First-principles data

## melt-quenched SiC thin film on bcc W(110), layer of 44 atoms per nm², mean of 2 samples, 114 Å² surface cell
DFT (r2SCAN) results
remark: a learned potential made the layer
mean length of the W–C bonds joining the added atoms to the substrate: 2.26 Å
mean length of the W–Si bonds joining the added atoms to the substrate: 2.67 Å